Simulation summary

When splitting of Hf(HBr)(NH)Br3* into Hf(NH)Br3* + HBr* on the mixed hafnium/nitrogen-terminated HfN(100) surface is calculated with harmonic transition-state theory on rev-vdW-DF2 (remark: this method missed its lab check on barriers; freeing the products takes more than this barrier; only an estimate, as no saddle converged; a reactant or product has no intact minimum), the log10(k_f/s⁻¹) at 200 °C is 9.8, the log10(k_f/s⁻¹) at 300 °C is 10.3 and the log10(k_f/s⁻¹) at 400 °C is 10.7.
When the reaction O-H* + O-SnBr3* → (O)2SnBr2* + HBr (later ligand exchange; following O-H* + SnBr4 → O-SnBr3* + HBr; the grafted Sn is bonded to one O and one OH of the surface) on hydroxylated rutile SnO2(110) with 4.7 terminal OH and 4.7 bridging OH per nm² (periodic surface cell, 1.29 nm²) is calculated with r2SCAN+rVV10 (remark: this method missed its lab check on barriers; sensitive to the slab's thickness), the activation barrier is 1.15 eV, the backward barrier from the adsorbed products is 0.02 eV and the E_a,overall incl. desorption (largest energy increase from any state to a later one) is 1.42 eV.
We ran r2SCAN on r2SCAN+rVV10 geometries on an F atom (bonded to B; accepting an H bond from O; one of 2 alike) of intact adsorbed BF3 on surface-hydroxylated m-HfO2(001) (7.6 OH_br/nm²) (surface concentration Γ = 0.95 nm⁻²) and found that its ground-state q_Bader(F) is -0.84 e, its Bader atomic charge q(F) in the core-hole final state, hole charge counted is -0.01 e, its adsorbate Bader electron gain in the core-hole state (overstates charge transfer) is 0.13 and its spread of the F 1s initial-state shifts across like atoms (highest minus lowest) is 0.25 eV.
When the gas-phase conversion of Sc(CH3O)Cl2 to Sc(CH3O)2Cl via protonolysis by CH3OH with release of HCl is calculated with ωB97X-D3(BJ), the newly formed Sc–O bond distance in product 1 is 1.85 Å, the Sc-O Mayer BO (bond formed, product 1) is 0.94, the Hirshfeld charge q(Sc) in the first product is 0.79 e, the new H–Cl bond length in the second product is 1.28 Å and the MBO of the newly formed H–Cl bond in product 2 is 0.99.
We ran DFT-r2SCAN on a Si vacancy near the interface of HfO2/SiO2 on Si(110) (0.6 Å into the Si from interface 4, the lower (110) face of Si against SiO2, at a site bonded to 1 O + 3 Si) (remark: one site in one model; a metastable level in HSE06; includes a wider rearrangement of the stack; not converged with the cell's size; the same calculation in HSE06 missed its lab check) and found that its +2/+1 CTL with respect to the VBM of Si is 0.06 eV.
When gaseous SnMe2(OH)2 (name: dihydroxodimethyltin) is calculated with binary-encounter-Bethe (BEB) theory on G0W0 levels//ωB97X-D3(BJ) (remark: not checked against measurements), the incident electron energy at maximum ionization cross section is 76 eV.
When the reaction AlH(Me-amd)* → Al(Me-amd)* + H* on Al/Cu-terminated η2-CuAl(001) (axes b < c < a) (Me-amd: N,N'-dimethylacetamidinate) is calculated with optB88-vdW//rev-vdW-DF2 (remark: the same calculation in rev-vdW-DF2 missed its lab check; the barrier may be too low, as DFT didn't follow the whole path), the activation energy from the adsorbed reactant is 1.51 eV.
We ran DFT-HSE06 on N on O's site next to N on O's site in rutile GeO2 (space group P42/mnm) (charge +1, spin 1/2, about C1 symmetry, nucleus: Ge with 5 O at 1.84 to 1.93 Å and 1 N at 1.93 Å, 1.93 Å from the atom with the most spin) (remark: this charge is never the stable one) and found that its Voronoi atomic spin population ρ is -0.005 electrons, its PAW-sphere s spin population of the atom is -0.005 electrons, its p-orbital spin population in the atom's PAW sphere is -0.007 electrons and its d-projected spin magnetization within the atom's PAW sphere is 0.001 electrons.
When vacancy-compensated Pr-doped Pca2₁ ZrO2, Pr on 6.25% of cation sites and vacancies on 1.56% of O sites (fully relaxed, one Zr30Pr2O63 SQS, uniform shift-across (SA) switching path through Pbcm, O passing through the cation planes) is calculated with DFT (LDA) (remark: the same calculation in r2SCAN+rVV10 missed its lab check; real films switch at far lower fields), the theoretical intrinsic coercivity from the steepest slope of the polarization-reversal path, forward is 15.3 MV/cm and the intrinsic coercive field from the maximum slope of the switching path, backward is 14.5 MV/cm.
We ran r2SCAN + harmonic transition-state theory on N migration by the interstitial mechanism in TiC (space group Fm-3m) (at rest N takes a site of C and pushes that atom out) (remark: not checked against measurements; the lowest interstitial has a host atom off its site, which may take a high barrier to reach; in the undisturbed crystal it would dissolve less, bind to vacancies much more strongly and perhaps move faster; most of the impurity would be trapped at vacancies, so a measured diffusivity would be lower) and found that its log10 diffusivity (m²/s, T = 100 °C) is -48.6, its log10 diffusivity (m²/s, T = 400 °C) is -30.3, its log10 diffusivity (m²/s, T = 800 °C) is -21.9, its diffusion E_a (local Arrhenius slope, 400 °C) is 3.03 eV and its log₁₀ of the diffusivity prefactor in m²/s at 400 °C is -7.6.
When the etch step (*N)2(*NH)SiF + HF(g) + HF(g) → (*N)(*NH)SiF2 + *NH + HF(g) (HF breaking the Si-N back bond (to *N), with a second HF as the proton's relay) on a-Si3N4 surface at coverages of 4.3 nm⁻² for NH2 and 4.3 nm⁻² for NH (Si center, neighbors before reaction F (1.61 Å), N (1.70 Å), N (1.78 Å) and N (1.82 Å), scission of the 1.78 Å bond, 1.16 nm² cell) is calculated with HSE06-D3(BJ)//r2SCAN+rVV10 (remark: one patch of a glass that a learned potential made; one site of one small amorphous model; the surface is metastable, as it has a lower form), the calculated band gap of the thin slab before the reaction step, including surface states is 4.55 eV, the highest occupied level of the slab relative to the vacuum level before reaction is -5.40 eV and the vacuum-aligned LUMO level of the starting slab is -0.85 eV.
When Ge on Al's site next to a vacancy of N in wurtzite AlN (space group P63mc) (charge -1, spin 1/2, about Cs symmetry, nucleus: Al with 4 N at 1.86 to 1.90 Å, 5.27 Å from the atom with the most spin, mean of 2 alike) is calculated with PBEsol on HSE06 geometries (remark: this charge is never the stable one), the Voronoi atomic spin population ρ is 0.007 electrons.
When the reaction Ni(dmap)2* → Ni(CH3N(CH3)CHCH(CH3)O)(dmap)* + H* on Ni/Si-terminated NiSi(111) precovered with 3.9 I per nm² (1.54 nm² cell, dmap: 1-dimethylamino-2-propoxide) is calculated with r2SCAN+rVV10//rev-vdW-DF2 (remark: the same calculation in rev-vdW-DF2 missed its lab check on clean surfaces' barriers; the barrier may be far too high, as the path may not begin at the reactant's lowest pose; the layer rearranges into a higher form than its reference, and a lower one may exist), the activation energy from the adsorbed reactant is 2.43 eV.
We ran r2SCAN+rVV10 on the reaction H(g) + H* → H2(g) (abstraction by a radical) at a surface C atom on H-covered diamond(110) (1.07 nm² cell) and found that its TS distance between the two H atoms that become bonded is 1.04 Å, its TS bond length of the C–H bond that is cleaved is 1.25 Å and its lower bound on the imaginary frequency of the transition state is 873 cm-1.
When the reaction Ga* + 3 F* + 2 NH3(g) → Ga vacancy + GaF(NH2)2(g) + 2 HF(g) at a top Ga atom (originally bonded to 3 F and 2 O) on fluorinated β-Ga2O3(010) with 11.6×10¹⁴ F/cm² (1.37 nm^2 surface supercell) is calculated with r2SCAN+rVV10 (remark: this method missed its lab check on which materials etch; the surface is metastable, as it has a lower form), the energy change of the overall reaction per etched atom is 5.72 eV.
We ran r2SCAN+rVV10//rev-vdW-DF2 on the reaction Co(iPr-amd)2* → Co(CH3CH(CH3)NC(CH2)NCH(CH3)CH3)(iPr-amd)* + H* on Si-terminated CoSi2(111) precovered with 6.1 Co per nm² (1.49 nm² cell, iPr-amd: N,N'-diisopropylacetamidinate) (remark: the same calculation in rev-vdW-DF2 missed its lab check on clean surfaces' barriers; may include the slab's own magnetism; the program warned about an electronic state; the clean surface was searched harder than the layer; may be bound too weakly, as this method favours another spin; it binds differently on the clean surface) and found that its change in apparent activation energy relative to the clean surface, both measured from the gas phase is -0.58 eV.